Computed values

MoTiN2 [R-3m, no. 166] was studied in r²SCAN, where its DOS within ~0.2 eV of E_F equals 0.522 states/eV per atom and its ⟨v_F⟩ equals 5.432 10⁵ m/s.

Within SCAN, HfRh3 [Pm-3m] (at 8 GPa) is found to have a DOS within ~0.2 eV of E_F of 0.730 states/eV per atom and a ⟨v_F⟩ of 4.934 10⁵ m/s.

Within r²SCAN, Mn2PdCo3 [P3m1, no. 156] is found to have a DOS within ~0.2 eV of E_F of 0.890 states/eV per atom, a spin polarization near the Fermi level of -24.69 % and a maximum site-projected spin moment of 2.311 μ_B.

Within SCAN, Pt4Ni2Ge3 [Amm2] (remark: doubtful) is found to have a DOS within ~0.2 eV of E_F of 0.255 states/eV per atom.